DFT-HSE06 predicts that Mg2CdHg2S2Te3 (Cm) has a calculated direct gap Eg,dir of 1.349 eV.